Calculated properties

Calculations on the (111) cubic Ga4Cr surface (space group Im-3m) (NSP calculation) with r2SCAN yield a work function of 4.3 eV.

With r2SCAN, we obtain for α-cristobalite germanium(IV) oxide a magnetic moment per atom of 0.0 μB/atom.

With r2SCAN, we obtain for PuGa3 (space group P63/mmc) a density ρ of 9.65 g cm⁻³, a decomposition energy (negative if stable) of -10 meV/atom, a cohesive energy of 3.41 eV atom⁻¹ and an electronic DOS g(EF) of 0.67 per eV per atom. In experiments on it, the density is 9.48 g/cm³ (Ni3Sn type, X-ray).

With r2SCANh, we obtain for orthorhombic Pt2Li2H5 (space group Imma) a density ρ of 8.70 g cm⁻³ and a decomposition energy (negative if stable) of 63 meV/atom.

Calculations on the (041) orthorhombic Al5Ni3Hf2 surface (space group Cmc2_1) (NSP calculation) with r2SCAN yield a surface formation energy of 2.0 J/m².

With r2SCAN, we obtain for the (1-21) triclinic Pb2Na13 surface (space group P-1) a surface formation energy of 0.3 J/m².

Calculations on hexagonal CoKH3 (space group P6_3/mmc) with r2SCAN (remark: the magnetic order is undecided) yield a magnetic moment per atom of 0.0 μB/atom.

Calculations on PdAg4Au7 (space group P-1) with r2SCAN yield a calculated Eg of 0.0 eV.

Calculations on the (010) orthorhombic GaMnB surface (space group Cmcm) with r2SCAN yield a work function of 4.4 eV.

With r2SCAN, we obtain for the (111) surface of Sc4Pd7Ge6 (space group Im-3m) a surface formation energy of 1.3 J/m².

With AFQMC on cohesion (with the RPA's size correction), we obtain for tetragonal BeHgSe2 (space group I-42d) an atomisation energy per atom calculated with AFQMC of 2.93 eV atom⁻¹ and a fraction of the cohesive energy due to electron correlation of 41.5 %.

With r2SCAN+U, we obtain for trigonal CoBaO2 (space group P3_121) a density ρ of 5.63 g cm⁻³ and a decomposition energy (negative if stable) of -2 meV/atom.